orthorhombic O3PbZr, substitutional Ag impurity at the Zr site by DD-RSH-CAM (remark: this charge state isn't settled) => distance from the Ag atom to its nearest neighbour, O (charge -2) 2.13 Å, displacement of the Ag atom from the lattice site (charge -2) 0.08 Å, distance from the Ag atom to its nearest neighbour, O (charge -3) 2.22 Å, displacement of the Ag atom from the lattice site (charge -3) 0.60 Å, distance from the Ag atom to its nearest neighbour, O (charge -4) 2.28 Å, displacement of the Ag atom from the lattice site (charge -4) 0.72 Å
amorphous HfO2 on amorphous Al2O3, O atom (bonded to 4 Al at 1.84 to 1.90 Å; 4.4 Å from the defect's centre; 3.5 Å into the amorphous Al2O3 from the interface) at an O vacancy (charge +2; 5.1 Å into the amorphous Al2O3 from the interface) in a stack by HSE06 ΔSCF (remark: atoms' shifts narrowly missed their lab check; one small model of the interface; includes a wider rearrangement of the stack) => core-level O 1s binding-energy shift (relative to the mean line inside the amorphous Al2O3 without the defect) 2.11 eV
polar orthorhombic (Pca21) HfO2 with Y on 3.12% of the cation sites and P on 3.12% of the cation sites, 0 GPa, Hf30YPO64 quasirandom supercell, single configuration by HSE06 (remark: not checked against measurements) => mean optical permittivity 4.33
isolated Re adatom on Rh(111), no reaction with the surface by r²SCAN+rVV10 (remark: this method missed its lab check; the slab's magnetism may be an artefact) => binding energy against the free atom (positive if bound) 5.20 eV
α-quartz O2Si in #154, Al-As pair (Al_Si–As_Si), total magnetization (μB): 0 for q = 0, 1 for q = -1 by DD-r²SCAN (remark: one charge is never the lowest (negative U); such barriers missed their lab check, and real ones can be far lower) => classical capture barrier from the configuration-coordinate curves (electron capture at charge 0) 0.03 eV, Marcus capture barrier (electron capture at charge 0) 0.00 eV, Marcus capture barrier (hole capture at charge -1) 1.62 eV
amorphous phase of In-Ga-Zn-O with 2:1:2 cation stoichiometry, Ga atom (neighbours O at 1.83, 1.94 and 1.95 Å; H at 1.55 Å; nearest metal Ga at 3.09 Å; 1.55 Å from the defect) at interstitial H (charge -1; as H on metal; nearest metals Ga at 1.6 Å, Ga at 1.9 Å, Zn at 3.1 Å, In at 3.1 Å and Ga at 3.4 Å) by r²SCAN ΔSCF (remark: not checked against measurements; a learned potential made the glass; usually not the lowest form at this charge; includes a lasting rearrangement of the glass; without the cell's charged background, about 0.2 eV higher per unit of positive charge) => core-level Ga 2p binding-energy shift (relative to its element's mean in the defect-free film) 0.10 eV
CuBr(110), reaction Cu(py)* + pyridine(g) → Cu(py)2* (py = pyridine) at a top Cu atom (originally bonded to 3 Br), 1.78 nm² cell by RPBE//r²SCAN+rVV10 (remark: not checked against measurements; the whole slab distorted, so it may not be the real surface) => reaction energy of the ligand's uptake 0.33 eV
N on O's site near the interface of amorphous SiO2 on amorphous InGaZnO4, 2.5 Å into the amorphous InGaZnO4 from interface 1, at a site bonded to 1 Ga + 1 In + 1 Zn by TASK (remark: one site in one model; the glass itself may hold the carrier; includes a wider rearrangement of the stack; not converged with the cell's size; the same calculation in HSE06 missed its lab check) => transition level above valence band of amorphous InGaZnO4 (+2/-1) 0.91 eV
hydrogen-terminated germanium (111) with one hydrogen atom on every surface atom, band of the antisymmetric C-H stretch of CH3 bonded to Si (6 modes per cell) at the reacting site after the step Ge-H* + SiMe3(NMe2) → Ge-SiMe3* + HNMe2, cell covering 1.2 square nanometres by rev-vdW-DF2 (remark: not checked against measurements; the product may have lower forms) => infrared intensity (per cell, field normal to the surface) 13 km/mol
single tungsten adatom on the (111) surface of aluminum whose outermost layer is 25 at.% tungsten by r²SCAN+rVV10 (remark: not checked against measurements; the adatom is partly embedded, or the surface buckles under it; the added element's arrangement is assumed) => hopping diffusion barrier in the easiest direction 2.115 eV, barrier for exchange with a surface atom 0.454 eV
a single In adatom on bare TiC(100) by RPBE (remark: the same calculation in r2SCAN+rVV10 missed its lab check on metal adatoms) => adsorption energy from the free atom (negative if bound) -1.686 eV
a-Ga-Zn-O (cation ratio Ga:Zn = 1:5), Zn atom (neighbours O at 1.98, 1.99, 2.03 and 2.04 Å; nearest metal Zn at 2.84 Å; 3.05 Å from the defect) at an O vacancy with one H 3.4 Å away (charge 0; as H on metal; the missing O was bonded to 1 Ga and 3 Zn; the metals nearest to the vacant site are Ga at 1.6 Å, Zn at 1.9 Å, Zn at 2.4 Å, Zn at 2.5 Å and Zn at 3.3 Å) by HSE06 on r²SCAN geometries (remark: not checked against measurements; a learned potential made the glass; the structure isn't a minimum in HSE06; the isotropic part lacks core polarization; this form is never the stable one in HSE06) => isotropic ⁶⁷Zn hyperfine coupling 7.4 MHz, principal ⁶⁷Zn hyperfine value (smallest in size) 6.8 MHz, principal ⁶⁷Zn hyperfine value (middle in size) 6.9 MHz, principal ⁶⁷Zn hyperfine value (largest in size) 8.4 MHz
hydroxylated α-Al2O3(0001), with 15.3 bridging OH per nm², reaction O-H* + (O)2ZrCl2* → (O)3ZrCl* + HCl (later ligand exchange; following O-H* + ZrCl4 → O-ZrCl3* + HCl and then O-H* + O-ZrCl3* → (O)2ZrCl2* + HCl; the grafted Zr is bonded to two O and one OH of the surface), 1.37 nm² cell by rev-vdW-DF2//r²SCAN+rVV10 (remark: not checked against measurements; other bonds change too) => reaction energy (to the separated products) 1.42 eV
a-GeSe2, one CH4 molecule, at the bottleneck of one simulation cell, centered 1.84 Å from the nearest atom of the unperturbed glass, shortest guest–host contact H···Se 2.52 Å by r²SCAN+rVV10 (remark: not checked against measurements; a learned potential made the glass; the gas only turns or shifts at the saddle; the barrier is only a lower bound for its path; a lower path may be missing; counted from a lower form of the glass) => barrier to diffusion (highest point of the easiest path through the glass, relative to the lowest site) 1.23 eV
protonolysis reaction RuF5(g) + CH3CH2OH(g) → Ru(CH3CH2O)F4(g) + HF(g) by transition-state theory with Eckart tunneling on r²SCAN-D4//ωB97X-D3(BJ) (remark: the same calculation in ωB97M-V missed its lab check on rates; in ωB97M-V at 300 °C it's limited by collisions, so only an upper bound; overstated, as the saddle lies below the reactants) => log10 of the rate constant in cm³ molecule⁻¹ s⁻¹ (100 °C, high-pressure limit) -9.4, log10 of the rate constant in cm³ molecule⁻¹ s⁻¹ (200 °C, high-pressure limit) -9.4, log10 of the rate constant in cm³ molecule⁻¹ s⁻¹ (300 °C, high-pressure limit) -9.3, log10 of the rate constant in cm³ molecule⁻¹ s⁻¹ (400 °C, high-pressure limit) -9.3
SiHCl3 adsorbed on Ni-terminated δ-Ni2Si(100) (axes b < a < c) precovered with 22.9 Ni per nm², 1.05 nm² cell by RPBE//rev-vdW-DF2 (remark: the same calculation in rev-vdW-DF2 missed its lab check on clean surfaces; an adsorbed state may be short-lived; it may split as it lands; it binds differently on the clean surface) => change in adsorption energy from the clean surface (positive if weaker) 0.60 eV